* NbTaLa2O8 [Cm]: r²SCAN average bond length from Ta to its 6 closest atoms 1.989 angstrom, average bond length from Nb to its 6 closest atoms 1.992 angstrom